DFT results

Ni₂Si (dinickel silicide) in Pnma, no deviation from stoichiometry
functional: PBEsol + transition-state theory with r²SCAN vibrations
remark: the same calculation in r2SCAN missed its lab check on diffusion in compounds; a lower path may exist
Arrhenius activation energy at 300 °C of the net-transport (not tracer) diffusivity of Si (along c): 3.01 eV
log10 of the net-transport (not tracer) diffusivity of Si in cm²/s at 100 °C (along c): -42.8
log10 of the net-transport (not tracer) diffusivity of Si in cm²/s at 300 °C (along c): -28.6
log10 of the net-transport (not tracer) diffusivity of Si in cm²/s at 400 °C (along c): -24.6

SiC (polytype 3C, space group F-43m, dopant B, Si-site dopant occupancy 3.12%, concentration 1.5×10²¹ cm⁻³), periodically repeated neutral dopants, lattice constants fixed at the undoped r2SCAN values, no SOC
functional: LAK on r²SCAN geometries
remark: not checked against measurements
Fermi level below the valence band edge (undoped host with as many holes in jellium): 0.162 eV

amorphous Ga2O3, Ga atom (bonded to 4 O and 1 H; to 4 O without the defect; 1.87 Å from the defect) at an O vacancy holding two H (charge 0; as two H on metals; the missing O was bonded to 3 Ga; nearest metals Ga at 1.6 Å, Ga at 1.8 Å, Ga at 2.7 Å, Ga at 2.8 Å and Ga at 3.4 Å)
functional: r²SCAN
remark: such values missed their lab check; a learned potential made the glass
quadrupole coupling C_Q of ⁷¹Ga: 25.0 MHz
field-gradient asymmetry η: 0.49

alpha-quartz silicon(IV) oxide in P3₂21, aluminum substituting for silicon (Al_Si), spin-polarized, total moment 1 μB at charge state 0 and 0 μB at charge state -1
functional: HSE06
remark: such values missed their lab check
emission width at 0 K (electron capture at charge 0): 0.71 eV

amorphous In-Zn mixed oxide with a molar In-to-Zn ratio of 1:2, O atom (bonded to 3 In and 1 Zn; 3.45 Å from the defect) at interstitial H (charge -1; as a hydroxyl; nearest metals Zn at 2.3 Å, Zn at 2.6 Å, Zn at 2.6 Å, Zn at 2.6 Å and Zn at 2.7 Å)
functional: HSE06 on r²SCAN geometries
remark: such values missed their lab check; a learned potential made the glass; it may ionize in a larger cell; metals trap two of the electrons, and in HSE06 such forms are almost never as stable as charge +1
quadrupole coupling C_Q of ¹⁷O: 2.45 MHz

Al₇GaN₈ in Cm, iron substituting for aluminum (Fe_Al), ordered compound, not a random alloy, Wyckoff site 2a, 4 × N at d_avg = 1.90 Å
functional: DD-RSH-CAM
remark: less sure for a partly filled d or f shell; this method missed its lab check
transition level above valence band (+1/0): 0.48 eV
transition level below conduction band (+1/0): 5.51 eV
transition level above valence band (0/-1): 4.08 eV
transition level below conduction band (0/-1): 1.90 eV

La on Zr's site in a stack of monoclinic ZrO2(010) between TiN(001) electrodes with 5.5 more O per nm², 2.8 Å from the electrode's outer plane at interface 1, at a site bonded to 7 O, 9.2×10¹³ per cm²
functional: PBEsol
remark: one site in one model
number of Bader electrons that the electrode gains from the defect: -0.20
Bader charge of the La atom: 2.08 e

rutile titanium(IV) oxide in P4₂/mnm, magnesium substituting for titanium (Mg_Ti), charge -1, spin 1/2, about Cs symmetry, nucleus: Ti with 6 O at 1.84 to 2.08 Å, 2.08 Å from the atom with the most spin
functional: DD-PBE0 on HSE06 geometries
remark: this charge is never the stable one
isotropic ⁴⁷Ti hyperfine coupling a: 3.07 MHz
axial ⁴⁷Ti hyperfine coupling b (A∥ = a + 2b): -0.17 MHz
quadrupole coupling eQVzz/h of ⁴⁷Ti: -20.4 MHz
net spin on the atom (in its Voronoi cell): -0.020 electrons

amorphous InGaZnO4 of low density (5.24 g/cm³), O atom (bonded to 2 In and 2 Zn; 3.53 Å from the defect) at an O vacancy holding one H (charge +1; as H on metal; the missing O was bonded to 1 In, 1 Ga and 1 Zn; nearest metals In at 2.1 Å, Zn at 2.4 Å, Ga at 3.3 Å, In at 3.5 Å and Zn at 3.7 Å)
functional: r²SCAN
remark: such values missed their lab check; a learned potential made the glass; includes a lasting rearrangement of the glass
quadrupole coupling C_Q of ¹⁷O: -1.75 MHz
field-gradient asymmetry η: 0.56

amorphous In-Ga-Zn-O (In:Ga:Zn = 4:1:1), O atom (bonded to 2 In and 1 Ga; 2.85 Å from the defect) at an O vacancy holding one H (charge +1; as H on metal; the missing O was bonded to 1 In and 2 Ga; nearest metals Ga at 1.8 Å, In at 2.3 Å, Ga at 2.7 Å, In at 3.6 Å and In at 3.6 Å)
functional: HSE06 on r²SCAN geometries
remark: such values missed their lab check; a learned potential made the glass
quadrupole coupling C_Q of ¹⁷O: 3.58 MHz

the reaction CH2NH2* → CH2NH* + H* on Hf/N-terminated HfN(100)
functional: r²SCAN+rVV10//rev-vdW-DF2
remark: not checked against measurements; the program warned about an electronic state
reaction energy (each species adsorbed separately): -0.33 eV

SiHI₃ adsorbed on the Si-terminated CoSi₂(111) surface
functional: r²SCAN+rVV10//rev-vdW-DF2
remark: the same calculation in rev-vdW-DF2 missed its lab check
adsorption energy (negative if bound): -0.66 eV
formation energy (against HI(g), SiH4(g) and H2(g)): -2.77 eV

TiN in Fm-3m, dissolved Si, rich limits set by the pure elements or spontaneous vacancies, ignoring other compounds
functional: r²SCAN
remark: this method missed its lab check
equilibrium activation energy of diffusion by Ti vacancies, from its most stable site (Ti-rich): 5.54 eV
equilibrium activation energy of diffusion by N vacancies, from its most stable site (Ti-rich): 3.73 eV
equilibrium activation energy of diffusion by Ti vacancies, from its most stable site (N-rich): 3.32 eV
equilibrium activation energy of diffusion by N vacancies, from its most stable site (N-rich): 10.37 eV

fcc Rh(111)/S/fcc Rh(111) junction with 7.1 S atoms per nm², listed bottom first, close-packed rows parallel across the junction, the two leads twinned
functional: r²SCAN
remark: an idealized interface
mean Bader charge of the interlayer's S atoms: -0.36 e
shortest S-Rh distance: 2.28 Å

amorphous In-Ga-Zn-O (In:Ga:Zn = 4:2:3), Zn atom (bonded to 4 O at 1.98 to 2.02 Å), sample 4, generated by quenching, no defect introduced
functional: r²SCAN with semicore states
remark: such values missed their lab check; a learned potential made the glass
quadrupole coupling C_Q of ⁶⁷Zn: 16.6 MHz

N_O in amorphous In-Ga-Zn-O (In:Ga:Zn = 3:1:1), O site, originally CN = 4 with r(Zn–O) = 2.00, 2.06 Å and r(In–O) = 2.12, 2.21 Å
functional: HSE06
remark: a learned potential made the glass; not checked against measurements, and a related check on crystals missed; a single hole may be bound too weakly; one site in one model
transition level below conduction band (+1/0): 0.43 eV
transition level below conduction band (0/-1): 0.69 eV
transition level above valence band (+1/0): 1.69 eV
transition level above valence band (0/-1): 1.43 eV

a-Al₂O₃ slab with 7.2 surface OH per nm², reaction O-H* + WF6 → O-WF5* + HF at a full inhibitor layer of aniline (bound by aniline + OH* → C6H6N* + H2O; 4.5 per nm²), less one molecule per cell,, surface cell area 1.11 nm², p = 10 Pa
functional: transition-state theory on rev-vdW-DF2//r²SCAN+rVV10
remark: not checked against measurements; from a constrained structure, not a true saddle; one patch of a glass that a learned potential made; the slab has a lower form; the true top may be higher; with estimated vibrations
log10 of the rate constant of the reaction from the adsorbed state in s⁻¹ (400 °C): 0.9

the reaction Cu(acac)2* + O* → Cu(acac)* + CH3C(O)2CHC(CH3)O* on Cu(111), acac: acetylacetonate
functional: r²SCAN+rVV10//rev-vdW-DF2
remark: this method puts whole depositions too far uphill
reaction energy (each species adsorbed separately): 0.21 eV

clean Si(111)-2×2 with adatoms, reaction H2O(g) → OH* + H* (dissociative adsorption; OH goes to the Si adatom and H to the Si rest atom) at an adatom and the nearest rest atom (bare Si and bare Si), periodic cell with a 1.54 nm² cross section
functional: HSE06-D3(BJ)//r²SCAN+rVV10
remark: not checked against measurements
adsorption energy before reaction (negative if bound): -0.38 eV
reaction energy (from the separated reactants to the product): -2.52 eV

F_O in amorphous In-Ga-Zn-O (In:Ga:Zn = 1:4:1), in place of an O atom that had two Ga neighbors at 1.82 and 1.83 Å and one Zn neighbor at 2.02 Å
functional: HSE06
remark: a learned potential made the glass; not checked against measurements; one site in one model
reaction energy of filling the O vacancy (negative if favourable) (from ½F2, charge 0 when empty and +1 when filled, Fermi level at the conduction band minimum): -3.59 eV
reaction energy of filling the O vacancy (negative if favourable) (from ½F2, charge +2 when empty and +1 when filled, Fermi level at the conduction band minimum): -5.17 eV

Cu₂O(100) with 5.6×10¹⁴ cm⁻² bridging OH (copper native oxide model), reaction O-H* + HfCl4 → O-HfCl3* + HCl at a full inhibitor layer of acetic acid (bound by AcOH + OH* → C2H3O2* + H2O; 5.6 per nm²), less one molecule per cell,, surface cell area 1.43 nm², p = 10 Pa
functional: transition-state theory on HSE06-D3(BJ)//r²SCAN+rVV10
remark: not checked against measurements; an unconfirmed saddle; with estimated vibrations
log10 of the net rate per site in s⁻¹, ignoring competing reactions (150 °C): -3.0
log10 of the net rate per site in s⁻¹, ignoring competing reactions (250 °C): 0.1
log10 of the net rate per site in s⁻¹, ignoring competing reactions (350 °C): 2.1

β-Si3N4 in P63/m, P on Si's site next to a vacancy of Si, charge -3, Cs symmetry, local vibrational mode: the 3rd highest of 3 found about its light atoms, mostly of atoms other than the defect's P, in a phonon gap
functional: PBEsol at r²SCAN's lattice
remark: its lab check passed, but had no case like this; further local modes may be missing; may lie within the host's longitudinal optical band
harmonic wavenumber: 782 cm-1

bare Ta(110), ordered monolayer of the phosphonic acid C12H27O3P (R-PO(OH)2 → RPO3H* + ½ H2, R = dodecyl)
functional: rev-vdW-DF2
remark: this kind of calculation missed its lab check
packing density with the lowest energy per molecule (out of 3.72, 4.35 and 5.21): 4.35 molecules/nm²

the reaction Mo(NH2)I3* → Mo(NH)I3* + H* on Mo/N-terminated β-Mo2N(001)
functional: r²SCAN+rVV10//rev-vdW-DF2
remark: this method puts whole depositions too far uphill; the program warned about an electronic state; close to its periodic image, so may depend on the cell's size
reaction energy (each species adsorbed separately): 0.33 eV

an As dangling bond (backed by one As, one Ga and one In) near the interface of Al2O3 on As-terminated In0.5Ga0.5As(001), 1.3 Å into the In0.5Ga0.5As from interface 1, the upper As-terminated (001) face of In0.5Ga0.5As against Al2O3, total charge 0, reaction: As-H + HF → As-F + H2
functional: RPBE
remark: one path at one site in one model; an end point may not be fully relaxed; the path dips below its start; not checked against measurements
reaction energy (final less initial state): 0.11 eV

the aqueous cleavage of the Si-O bond of Si(OH)2-O in the ring Si(OH)2O(Si(OH)2O) (a cluster model of strained SiO2) by OH⁻, 3 further explicit waters, etchant at 1 mol/L, associative path
functional: PBE0-D3(BJ)/SMD//B3LYP-D4
remark: this method missed its lab check
Gibbs energy of the reactant complex relative to the separated reactants (25 °C): -38.5 kJ/mol
Gibbs energy of the first transition state relative to the separated reactants (Si-O forms and 2 H transfers, 25 °C): 2.2 kJ/mol
Gibbs energy of the intermediate relative to the separated reactants (adduct, 25 °C): -60.0 kJ/mol
Gibbs energy of the second transition state relative to the separated reactants (Si-O breaks, 25 °C): -56.5 kJ/mol
Gibbs energy of the product complex relative to the separated reactants (25 °C): -111.9 kJ/mol

the aqueous cleavage of the Si-Si bond of Si(OSiH3)(SiH3)2-SiH3 (a cluster model of silicon under its native oxide) by HF, 3 further explicit waters, etchant at 1 mol/L, associative path
functional: ωB97M-V/C-PCM//B3LYP-D4
remark: this method missed its lab check
Gibbs energy of the reactant complex relative to the separated reactants (25 °C): 36.8 kJ/mol
Gibbs energy of the first transition state relative to the separated reactants (Si-F forms and 2 H transfers, 25 °C): 80.6 kJ/mol
Gibbs energy of the intermediate relative to the separated reactants (adduct, 25 °C): 72.1 kJ/mol
Gibbs energy of the second transition state relative to the separated reactants (Si-Si breaks and 2 H transfers, 25 °C): 109.3 kJ/mol
Gibbs energy of the product complex relative to the separated reactants (25 °C): -73.9 kJ/mol

amorphous In-Ga-Zn-O (In:Ga:Zn = 1:1:4), Ga atom (bonded to 4 O; to 5 O without the defect; 2.28 Å from the defect) at an O vacancy (charge +2; the missing O was bonded to 1 In, 1 Ga and 2 Zn; nearest metals Zn at 1.7 Å, Zn at 2.1 Å, Ga at 2.3 Å, In at 2.7 Å and Zn at 3.1 Å)
functional: r²SCAN
remark: not checked against measurements; a learned potential made the glass; without the cell's charged background, about 0.2 eV higher per unit of positive charge; with the core hole its sign may differ
initial-state Ga 1s binding-energy shift (relative to its element's mean in the defect-free film): 0.41 eV
initial-state Ga 1s binding-energy shift (relative to the same atom without the defect): 0.55 eV

Ir (iridium) in Fm3̄m, unsupported 0.39-nm-thick nanosheet with (100) faces, made, 2-atomic-layer film with current flowing along [011] at 300 K
functional: r²SCAN
remark: not checked against measurements; the relaxation wasn't fully converged; magnetic here, unlike the bulk, perhaps spuriously; functionals differ widely on its moments
ballistic conductance per width (Fermi level shifted by -0.2 eV): 10.5 G₀/nm
ballistic conductance per width (Fermi level shifted by -0.1 eV): 10.5 G₀/nm
ballistic conductance per width (Fermi level shifted by +0.1 eV): 9.70 G₀/nm
ballistic conductance per width (Fermi level shifted by +0.2 eV): 9.37 G₀/nm

MoI* → Mo* + I* on Si-precovered Mo(110) (14.3 Si/nm²), simulation cell of 1.12 nm² in the surface plane
functional: rev-vdW-DF2
remark: the surface itself rearranges; the layer rearranges into a higher form than its reference, and a lower one may exist
Mo-I distance in the transition state (breaking bond): 3.65 Å
magnitude of the transition state's imaginary frequency (rigid slab): 20 cm-1
net Bader charge on the adsorbate in the transition state: -0.15 e
zero-point correction to the forward barrier: -0.01 eV

zinc-blende InSb in F-43m, Si on Sb's site
functional: r²SCAN+rVV10 with HSE06 band edges
remark: this method missed its lab check
highest stable charge: 0.00 e
lowest stable charge: -1 e

the gas-phase dissociative electron attachment e⁻ + AlCl2Br → AlCl2⁻ + Br
functional: CCSD(T)//ωB97X-D3(BJ)
remark: not checked against measurements
thermochemical threshold energy at 0 K: 1.90 eV